Task: estimate the OFR2 result for tetragonal MnPd12Au3 (space group P4/mmm) (remark: doubtful).
Answer: spin polarization near EF 0.41 %